Simulation summary

the gas-phase reaction WO2I2 → WO2I + I was studied in a collision-limit estimate on PBE0-D3(BJ) (remark: not checked against measurements), where its log10(k∞,max/s⁻¹) at 200 °C equals -17.0, its log10(k∞,max/s⁻¹) at 300 °C equals -11.0 and its log10(k∞,max/s⁻¹) at 400 °C equals -6.8. Within harmonic transition-state theory on r2SCAN+rVV10//rev-vdW-DF2, Si(CH3)(OH)(ads) → CH3(ads) + SiOH(ads) on Mo(110) (remark: the same calculation in rev-vdW-DF2 missed its lab check on barriers) is found to have a log10(kf/s⁻¹) at 200 °C of 7.1, a log10(kf/s⁻¹) at 300 °C of 8.2, a log10(kf/s⁻¹) at 400 °C of 8.9 and a log10 of the backward rate constant in site⁻¹ s⁻¹ at 300 °C and unit coverages of 2.7. Within r2SCAN, an O vacancy with added H near the interface of amorphous SiO2 on amorphous InGaZnO4 (0.7 Å into the amorphous InGaZnO4 from interface 2) (remark: one site in one model; a lower structure may be missing; the passivant doesn't stay bonded at the defect; includes a wider rearrangement of the stack; its depth differs with its charge; not checked against measurements) is found to have a DFT reaction energy of passivation against H2 molecules, EF at mid-gap in amorphous InGaZnO4 (negative values exothermic) of -1.54 eV. C on O's site next to C on O's site in monoclinic HfO2 (P21/c) (charge -2, on the O site with 4 Hf at 2.14 to 2.25 Å and the O site with 3 Hf at 2.04 to 2.14 Å, atom: Hf with 5 O at 2.03 to 2.48 Å and 2 C at 2.11 to 2.17 Å, 2.1 Å from the defect) was studied in r2SCAN, where its ground-state partial charge on hafnium from Bader analysis equals 2.37 e and its Bader charge difference Δq of Hf (defective minus pristine crystal) equals -0.28 e. Within HSE06 on r2SCAN geometries, glide on (111) with slip vector 1/6[11-2] in ZnSe (F-43m, cubic) (glide set, 3% compressive strain normal to the slip plane, including the work done against the constant normal stress) (remark: not checked against measurements) is found to have a γus (normal relaxation only) of 815 mJ/m² and a generalized stacking fault energy (GSFE) at the end of the slip path, relaxed only normal to the fault plane of 19.1 mJ/m². Within PBEsol, interstitial C at the Σ75 (3 -4 0)/(2 -11 10) 52.2° asymmetric grain boundary in CsCl-type NiAl (site 3 of 108, sorted from most to least stable with an ML potential, 0.81 solute atoms nm⁻²) (remark: not checked against measurements; may depend on the cell's size) is found to have an energy change on segregation from the most stable site in bulk NiAl (negative for binding) of -1.86 eV. Within transition-state theory on r2SCAN+rVV10, the reaction O-H* + Ge2H6 → O-GeH2(GeH3)* + H2 on amorphous SiO2 with 4.1 OH per nm² (1.45 nm² cell, gas at 10 Pa) (remark: this method missed its lab check on sticking probabilities; one patch of a glass that a learned potential made; the slab has a lower form) is found to have a log₁₀ of the net reaction rate per surface site (s⁻¹) at 150 °C, side reactions ignored of -14.7, a log₁₀ of the net reaction rate per surface site (s⁻¹) at 250 °C, side reactions ignored of -11.9, a log₁₀ of the net reaction rate per surface site (s⁻¹) at 350 °C, side reactions ignored of -10.0 and a log₁₀ of the net reaction rate per surface site (s⁻¹) at 450 °C, side reactions ignored of -8.6. Within r2SCAN + harmonic transition-state theory, the AsGaIn≡As• defect near the interface of Al2O3 on As-ended In0.5Ga0.5As(001) (1.4 Å into the In0.5Ga0.5As from interface 2, the lower As-terminated (001) face of In0.5Ga0.5As against Al2O3, total charge 0, reaction: among the atoms of As• + HF, a step that breaks As-H and forms As-H) (remark: one path at one site in one model; a more direct path may be much lower; more than one step, with one saddle converged; the products have a lower arrangement; only H's modes are counted; no tunnelling; not checked against measurements) is found to have a kinetic isotope effect on the reverse rate constant, kH/kD, at 125 °C of 2.7 and a kinetic isotope effect on the reverse rate constant, kH/kD, at 400 °C of 1.9. gaseous InMe3(NCMe) (NCMe: acetonitrile) was studied in PBE0-D3(BJ), where its permanent dipole moment equals 6.82 D, its HOMO level equals -6.25 eV, its calculated E_gap (HOMO-LUMO) equals 5.54 eV, its zero point energy equals 398.7 kJ/mol, its S⦵(298 K) equals 494 J/(mol K) and its harmonic wavenumber of the strongest infrared band equals 720 cm^-1. Within ωB97M-V/SMD//B3LYP-D4 with no outer waters, aqueous-phase [Zr(NH3)(OH)4(H2O)] (six-coordinate, distorted octahedral, singlet spin state) is found to have a HOMO energy of -10.494 eV, an energy of the lowest unoccupied molecular orbital (which may be diffuse) of 0.580 eV, a gas-to-solution transfer energy (continuum solvent model) of -183.8 kJ/mol and a total dipole moment of 14.33 D. Within HSE06, near-interfacial V_O defect with one H atom added, a-HfO2 on a-InGaZn4O7 (0.9 Å from interface 2 on the amorphous InGaZn4O7 side) (remark: one site in one model; a nearby site is lower; a lower state of another sort isn't counted; a lower structure may be missing; the passivant doesn't stay bonded at the defect; includes a wider rearrangement of the stack; not checked against measurements) is found to have a binding energy of H relative to interstitial H at 5.8 Å into the amorphous InGaZn4O7, positive for bound, EF at the a-InGaZn4O7 midgap of 1.49 eV. Within ωB97X-D3(BJ), gaseous TaH2F (name: fluorodihydridotantalum) is found to have a Ta Hirshfeld charge of 0.54 e, a q_Hirshfeld per H atom of -0.16 e, a F Hirshfeld charge of -0.22 e, an unpaired spin population on tantalum from Hirshfeld analysis of 1.94, a Hirshfeld spin population on each H atom of 0.03 and an unpaired spin population on fluorine from Hirshfeld analysis of 0.01. NaTl-type ZnLi was studied in PBEsol (remark: not checked against measurements), where its specific Sharvin conductance, (001) plane equals 0.905 ×10¹⁵ S/m², its specific Sharvin conductance, (110) plane equals 0.879 ×10¹⁵ S/m², its specific Sharvin conductance, (111) plane equals 0.906 ×10¹⁵ S/m² and its ⟨G/A⟩ in the ballistic limit, averaged over all plane normals equals 0.896 ×10¹⁵ S/m². A Zn atom (bonded to 5 O at 1.93 to 2.25 Å) in a-InGaZnO4 cooled at a rate of 3 × 10¹² K/s (quenched, defect-free, sample ID 5) was studied in HSE06 on r2SCAN geometries (remark: such values missed their lab check; a learned potential made the glass), where its ⁶⁷Zn quadrupole coupling C_Q (eQV_zz/h) equals -6.6 MHz. Within HSE06, a P atom (bonded to 3 Ga at 2.39 to 2.40 Å and 1 In at 2.53 Å; 0.7 Å into the In0.5Ga0.5P from the interface) in a stack of pseudomorphic In0.5Ga0.5P layer on a GaAs(001) substrate (remark: one small model of the interface; the alloy is an ordered stand-in) is found to have an IAO partial charge on P in the ground state of -0.18 e. Within ωB97X-D3(BJ), gaseous GaEtCl⁻ (singlet, anion of: chloro(ethyl)gallium) is found to have a centre-to-ligand Ga–C distance of 2.077 Å, a r(Ga-Cl) of 2.399 Å and a bond angle ∠(C–Ga–Cl) of 93 degrees. Within r2SCAN+rVV10//rev-vdW-DF2, the reaction Ru(C2H5)Cp(CO)2* → Ru(cyclo[CCHCHCHCH])(C2H5)(CO)2* + H* on Ru(0001) precovered with 5.0 C2H5 per nm² (1.59 nm² surface supercell) (remark: the same calculation in rev-vdW-DF2 missed its lab check on clean surfaces' barriers; the layer rearranges into a higher form than its reference, and a lower one may exist; the search may have missed a lower arrangement of the layer; it binds differently on the clean surface) is found to have a change in transition-state energy from the clean surface, with both energies relative to the gas of 2.00 eV. Within ωB97X-D3(BJ), the precomplex for the vapor-phase addition of MoOF4 to cyclic NHSiH2NHSiH2 forming MoO(NHSiH2NHSiH2F)F3 (singlet; second reactant: a molecular model of a silazane ring of two Si; surface modeled: silicon nitride) (remark: a structure keeps a stray imaginary mode) is found to have an entropy relative to the separated reactants at 298 K and 1 bar of -168.9 J/(mol K). Ti(NH2)Br on N/Ti-terminated TiN(100) was studied in rev-vdW-DF2, where its net atoms-in-molecules (AIM) charge of the adsorbate equals -0.07 e, its adsorption-induced work function shift Δφ for a surface area of 1.07 nm² per adsorbate equals 0.28 eV and its highest-frequency harmonic mode of the adsorbate equals 3438 cm^-1. the transition state in the aqueous oxidation of the Si-Ge bond of Si(GeH3)(OH)2-GeH3 (a cluster model of SiGe) by H2SO5 (3 further explicit waters, etchant at 1 mol/L, its parts already together, one-step oxidation; at this point: Si-O forms, Ge-O forms, Si-Ge breaks, O-O breaks and 2 H transfers) was studied in B3LYP-D4/C-PCM (remark: a structure keeps a stray imaginary mode), where its internuclear distance of the scissile Si–Ge bond to the leaving group equals 2.480 Å, its imaginary frequency (absolute value) equals 539 cm^-1, its forming Si–O bond distance equals 2.065 Å and its angle of the bond being formed to the leaving-group bond equals 73 degrees. gaseous WI3 was studied in ωB97M-V//PBE0-D3(BJ), where its ground-state spin multiplicity (2S+1) equals 4. Within binary-encounter-Bethe (BEB) theory on Hartree-Fock orbitals with an ωB97M-V threshold, gaseous NiOCl (name: chlorooxonickel) (remark: not checked against measurements; its ionization threshold is unsure; Hartree-Fock's electronic state may differ from DFT's) is found to have a total electron-impact ionization cross section Q_ion(12 eV) of 0.118 Å², a total electron-impact ionization cross section Q_ion(15 eV) of 0.867 Å², a total electron-impact ionization cross section Q_ion(20 eV) of 2.39 Å², a total electron-impact ionization cross section Q_ion(30 eV) of 4.53 Å², a total electron-impact ionization cross section Q_ion(50 eV) of 6.48 Å² and a total electron-impact ionization cross section Q_ion(70 eV) of 7.04 Å². the reaction Ti(C2H5)CpCl2* → TiCpCl2* + C2H5* on Al-terminated γ-TiAl(110) was studied in harmonic transition-state theory on rev-vdW-DF2 (remark: this method missed its lab check on barriers; the program warned about an electronic state; the barrier may be far too high, as the path may not begin at the reactant's lowest pose), where its log10(kf/s⁻¹) at 200 °C equals -0.1, its log10(kf/s⁻¹) at 300 °C equals 2.3, its log10(kf/s⁻¹) at 400 °C equals 4.0 and its log10 of the backward rate constant in site⁻¹ s⁻¹ at 300 °C and unit coverages equals -3.2. The reaction Si-O + H2O → Si-OH + H-O of one molecule with one Si-O bond in carbon-doped oxide (SiCOH) with one CH3 per Si (amorphous Si22C22O33H66 model) (for one representative 1.63 Å Si–O bond, attacked Si coordinated by 3 O and 1 C, leaving O by 2 Si, Si–O–Si angle 148°) was studied in r2SCAN on r2SCAN+rVV10 geometries (remark: the same calculation in r2SCAN+rVV10 missed its lab check on reaction energies; the glass is a bond-switching model), where its ΔEr with respect to the isolated gas molecule and the empty glass host (exothermic if < 0) equals 0.21 eV. Within scalar-relativistic r2SCAN, the N–In pair (neutral atoms, isolated) (lowest-energy electronic solution found, vs. two non-interacting atoms) (remark: not checked against measurements) is found to have an energy relative to the separated atoms at R = 0.45 Å of 965.4 eV, an energy relative to the separated atoms at R = 0.5 Å of 715.0 eV, an energy relative to the separated atoms at R = 0.6 Å of 396.4 eV, an energy relative to the separated atoms at R = 0.7 Å of 227.8 eV, an energy relative to the separated atoms at R = 0.8 Å of 136.4 eV and an energy relative to the separated atoms at R = 0.9 Å of 83.95 eV. As measured, Ni2Si (Pnma) has a work function of 4.9 eV. Within r2SCAN+rVV10//rev-vdW-DF2, the (110) Ni2Si surface (Pnma, orthorhombic) (outer planes as cut: Ni/Si/Si/Ni at depths of 0.0/0.1/0.4/0.5 Å, axes: 5.0 × 3.7 × 7.0 Å) (remark: not checked against measurements) is found to have a work function φ of 4.9 eV. the reaction Ni(acac)* + H* → Ni* + Hacac* on Ni(111) (Hacac: acetylacetone (enol), acac: acetylacetonate) was studied in RPBE//rev-vdW-DF2 (remark: this method puts whole depositions too far uphill), where its reaction energy E_rxn, non-interacting separate adsorbates equals 1.63 eV. Within HSE06, polar orthorhombic (Pca21) Hf0.5Zr0.5O2 with Gd on 12.5% of the cation sites, Ce on 6.25% of the cation sites and compensating vacancies on 3.12% of the O sites (stress-free, one quasi-random Hf13Zr13Gd4Ce2O62 cell) (remark: not checked against measurements; the polar phase is strongly distorted; a more distorted form of the stress-free polar phase is lower; 4f levels left out) is found to have a calculated band gap (counting any defect levels) of 4.0 eV. CH3N(CH3)CH2CHCH2 on Al-terminated θ-CuAl2(001) was studied in rev-vdW-DF2 (remark: this method missed its lab check on binding energies), where its harmonic free energy of adsorption at 10 Pa and 200 °C equals -0.41 eV, its harmonic free energy of adsorption at 10 Pa and 300 °C equals -0.10 eV and its harmonic free energy of adsorption at 10 Pa and 400 °C equals 0.21 eV. C(ads) on the Pd (100) facet (1.6 C/nm², most stable site) was studied in rev-vdW-DF2 (remark: this method missed its lab check on pure metals), where its formation energy of adsorbed carbon from CH4(g) with 2 H2(g) as byproduct (negative means exothermic) equals 0.77 eV. Within LC-ωPBE-D3(BJ)/SMD//B3LYP-D4, the hydrolysis of the Si–H bond of the silicon cluster model SiH2(SiH3)-H in water (associative reaction in pure water with 3 more waters included explicitly, alternative to the lowest route found) (remark: this method missed its lab check) is found to have an overall free-energy barrier ΔG‡ (25 °C, largest climb from the reactants or any earlier minimum) of 135.4 kJ/mol. gaseous AuCl2 (name: gold dichloride) was studied in ωB97M-V without VV10//ωB97X-D3(BJ), where its permanent dipole moment equals 0.00 D.